gas-phase abstraction WH2Cp2 + NH2 → WHCp2 + NH3 | ωB97M-V//ωB97X-D3(BJ) (remark: this method missed its lab check on activation energies; strong spin-orbit coupling is left out) | activation enthalpy at 298 K (from separated reactants, doublet path): -6.4 kJ/mol
gas-phase reaction SiH3(OCH2CF3) → SiH2 + CF3CH2OH | r²SCAN-D4//PBE0-D3(BJ) (remark: not checked against measurements; the saddle lies below the separated products) | activation enthalpy at 298 K (one step): 306.4 kJ/mol
gas-phase reaction W(NtBu)2(NMe2)2 + SiH4 → W(NtBu)2H(NMe2) + SiH3(NMe2) | ωB97M-V//PBE0-D3(BJ) (remark: not checked against measurements; a lower saddle may have been missed) | activation enthalpy at 298 K (one step, from separated reactants): 51.0 kJ/mol | Gibbs energy of activation at 298 K and 1 bar (one step, from separated reactants): 105 kJ/mol | Gibbs energy of activation at 500 K and 1 bar (one step, from separated reactants): 141 kJ/mol | Gibbs energy of activation at 700 K and 1 bar (one step, from separated reactants): 177 kJ/mol
the gas-phase oxidative addition Ir(acac)(CO)2 + SiH2Cl2 → IrH(SiHCl2)(acac)(CO)2, acac: acetylacetonate | PBE0-D3(BJ)//ωB97X-D3(BJ) (remark: the same calculation in ωB97M-V missed its lab check on activation energies) | activation enthalpy at 298 K (from separated reactants, singlet path): 40.6 kJ/mol
the gas-phase reaction SiCl3(CH2CH2CH3) + Si(OH)3(Si(OH)3) → Si(OH)3(SiCl2(CH2CH2CH3)) + SiCl(OH)3, second reactant: a molecular model of an oxygen vacancy, which is an Si-Si bond; surface modeled: silica | PW6B95-D3(BJ)//ωB97X-D3(BJ) (remark: not checked against measurements; another of the model's groups binds in the highest saddle, which may lie too low) | activation enthalpy at 298 K (from separated reactants, singlet path): 183.1 kJ/mol
the gas-phase reaction AlMe2(OiPr) + NH3 → AlMe2(NH2) + iPrOH | ωB97M-V//PBE0-D3(BJ) (remark: not checked against measurements; the saddle lies below the separated products; the reactants first form a complex; the barrier from the reactants' complex may be much higher) | activation enthalpy at 298 K (one step, from separated reactants): -25.1 kJ/mol | Gibbs energy of activation at 298 K and 1 bar (one step, from separated reactants): 24 kJ/mol | Gibbs energy of activation at 500 K and 1 bar (one step, from separated reactants): 57 kJ/mol | Gibbs energy of activation at 700 K and 1 bar (one step, from separated reactants): 88 kJ/mol
the gas-phase reaction Ti(NEt2)4 + NH3 → Ti(NH2)(NEt2)3 + HNEt2 | ωB97M(2)//PBE0-D3(BJ) (remark: not checked against measurements; the barrier from the reactants' complex may be much higher) | activation enthalpy at 298 K (one step, from separated reactants): 59.3 kJ/mol
the gas-phase reaction AlMe2(nBu) → AlHMe2 + C4H8, C4H8: 1-butene | PBE0-D3(BJ) (remark: the same calculation in ωB97M-V missed its lab check; the saddle lies below the separated products) | activation enthalpy at 298 K (one step): 113.1 kJ/mol | activation entropy at 298 K and 1 bar (one step): -8 J/(mol K)